Calculations on O at an interstitial site in amorphous In-Ga-Zn oxide (In:Ga:Zn = 1:4:1 at. ratio) (at a site where it rests at charge 0 as a peroxide ion, with O bonded to Ga at 1.89 Å, In at 2.11 Å, and O bonded to Ga at 1.94 Å, Zn at 2.10 Å) with HISS (remark: a learned potential made the glass; not checked against measurements, and a related check on crystals missed; a single hole may be bound too weakly; one site in one model) yield an effective electron–electron correlation energy U of -0.33 eV.

Calculations on interstitial O in amorphous InGaZnO4 (cooled at 270 K/ps) (at a site where it rests at charge 0 as a peroxide ion, with O bonded to Ga at 1.90 Å, Ga at 2.04 Å, and O bonded to In at 2.31 Å, Zn at 2.31 Å, In at 2.63 Å) with hybrid DFT (HSE06) (remark: a learned potential made the glass; not checked against measurements, and a related check on crystals missed; a single hole may be bound too weakly; one site in one model) yield an effective electron–electron correlation energy U of -1.17 eV.

With HSE06 (relaxed in HSE06), we obtain for N on O's site in amorphous In-Zn oxide (In:Zn = 1:3) (at an O site originally bonded to Zn at 1.95 Å, Zn at 1.99 Å, Zn at 2.04 Å, In at 2.08 Å) (remark: a learned potential made the glass; not checked against measurements, and a related check on crystals missed; one site in one model; may include the glass's own relaxation) an effective electron–electron correlation energy U of -0.38 eV.

Calculations on O_i in a-In-Zn-O (In:Zn = 2:1) (site with a peroxo group for q = 0, binding Zn (2.08 Å) and two In (2.18, 2.44 Å) through one O, and two In (2.26, 2.27 Å) through the other) with HSE06 (relaxed in HSE06) (remark: a learned potential made the glass; not checked against measurements, and a related check on crystals missed; one site in one model; includes a lasting rearrangement of the glass) yield an effective electron–electron correlation energy U of -0.76 eV.

With hybrid DFT (HSE06), we obtain for the N_O defect in a-Ga-Zn-O (Ga/Zn = 1/5) (O site with d(O–Ga) = 1.80 Å and d(O–Zn) = 1.89, 1.98 Å in the defect-free cell) (remark: a learned potential made the glass; not checked against measurements, and a related check on crystals missed; a single hole may be bound too weakly; one site in one model) an effective electron–electron correlation energy U of 1.23 eV.

Calculations on O_i near the a-Al<sub>2</sub>O<sub>3</sub>/a-InGaZn<sub>4</sub>O<sub>7</sub> interface (2.3 Å from interface 2 in a-Al<sub>2</sub>O<sub>3</sub>, bonded to 3 Al for q = 0 and to 3 Al for q = -2) with TASK (remark: one site in one model; the defect moves or rebonds away from this site; not converged with the cell's size; the same calculation in HSE06 missed its lab check) yield an effective correlation energy U (negative for negative-U behavior), charge state -1 of -0.27 eV.

Calculations on gallium vacancy in the vicinity of the interface between a pseudomorphic Al<sub>0.5</sub>Ga<sub>0.5</sub>N layer and GaN(0001) (6.0 Å deep in Al<sub>0.5</sub>Ga<sub>0.5</sub>N, from interface 2 (N-polar (000-1) GaN against Al<sub>0.5</sub>Ga<sub>0.5</sub>N), 4-fold N coordinated) with HISS (remark: one site in one model; the defect moves or rebonds away from this site; a broken-symmetry spin state; the same calculation in HSE06 missed its lab check) yield an effective correlation energy U (negative for negative-U behavior), charge state +2 of -1.25 eV and an effective correlation energy U (negative for negative-U behavior), charge state +1 of 1.28 eV.

Calculations on interstitial hydrogen near the interface between SiO<sub>2</sub> and Si(111) (bonded to 2 Si (charge +1) or 1 Si (charge -1), 2.5 Å into Si from interface 2) with DFT (r2SCAN) (remark: one site in one model; the same calculation in HSE06 missed its lab check) yield an effective correlation energy U (negative for negative-U behavior), charge state 0 of -0.05 eV.

Calculations on H_i near the a-Al<sub>2</sub>O<sub>3</sub>/a-InGaZnO<sub>4</sub> interface (5.2 Å from interface 2 in a-Al<sub>2</sub>O<sub>3</sub>, bonded to 1 O for q = +1 and to 1 Al for q = -1) with DFT (r2SCAN) (remark: one site in one model; the same calculation in HSE06 missed its lab check) yield an effective correlation energy U (negative for negative-U behavior), charge state 0 of -3.29 eV.

Calculations on an interstitial O2 molecule in amorphous In-Ga oxide (In:Ga = 2:1) (at a site beside a void where it rests at charge 0 as a triplet O2 molecule, with O bonded to In at 2.40 Å, and O bonded to In at 2.63 Å) with DFT (r2SCAN) (remark: a learned potential made the glass; not checked against measurements, and a related check on crystals missed; one site in one model) yield an effective electron–electron correlation energy U of 0.77 eV.

Calculations on O at an interstitial site in amorphous In-Ga-Zn oxide (In:Ga:Zn = 5:1:6 at. ratio) (at a site where it rests at charge 0 as a peroxide ion, with O bonded to In at 2.20 Å, In at 2.28 Å, In at 2.55 Å, and O bonded to In at 2.23 Å, In at 2.28 Å, Zn at 2.40 Å) with DFT (r2SCAN) (remark: a learned potential made the glass; not checked against measurements, and a related check on crystals missed; a single hole may be bound too weakly; one site in one model; includes a lasting rearrangement of the glass) yield an effective electron–electron correlation energy U of -0.94 eV.

With DFT (r2SCAN), we obtain for the O-site N dopant in a-In<sub>2</sub>O<sub>3</sub> (at an O position whose bonds to In were 2.12, 2.13, 2.26 and 2.36 Å long before the defect was created) (remark: a learned potential made the glass; not checked against measurements, and a related check on crystals missed; a single hole may be bound too weakly; one site in one model) an effective electron–electron correlation energy U of -0.09 eV.

Calculations on N on O's site in amorphous Ga-Zn oxide (Ga:Zn = 1:1) (at an O site originally bonded to Ga at 1.91 Å, Zn at 1.98 Å, Zn at 2.00 Å, Zn at 2.02 Å) with HISS (remark: a learned potential made the glass; not checked against measurements, and a related check on crystals missed; a single hole may be bound too weakly; one site in one model) yield an effective electron–electron correlation energy U of -0.34 eV.

Calculations on O_i in a-In-Ga-O (In:Ga = 3:1) (site where it relaxes to a peroxide ion in the 0 charge state, with one O coordinated to In at 2.20 and 2.24 Å and the other to Ga at 1.89 Å and In at 2.14 Å) with HSE06 (relaxed in HSE06) (remark: a learned potential made the glass; not checked against measurements, and a related check on crystals missed; one site in one model) yield an effective electron–electron correlation energy U of -0.51 eV.

With hybrid DFT (HSE06), we obtain for N on O's site in amorphous In-Ga-Zn oxide (In:Ga:Zn = 1:1:2) (at an O site originally bonded to Ga at 1.90 Å, Zn at 2.08 Å, In at 2.09 Å, Zn at 2.25 Å) (remark: a learned potential made the glass; not checked against measurements, and a related check on crystals missed; a single hole may be bound too weakly; one site in one model) an effective electron–electron correlation energy U of -0.12 eV.

With HISS, we obtain for O at an interstitial site in amorphous In-Ga-Zn oxide (In:Ga:Zn = 3:2:1 at. ratio) (at a site where it rests at charge 0 as a peroxide ion, with O bonded to Ga at 1.93 Å, In at 2.28 Å, and O bonded to In at 2.25 Å) (remark: a learned potential made the glass; not checked against measurements, and a related check on crystals missed; a single hole may be bound too weakly; one site in one model; includes a lasting rearrangement of the glass; a lower form of another sort isn't counted) an effective electron–electron correlation energy U of -1.92 eV.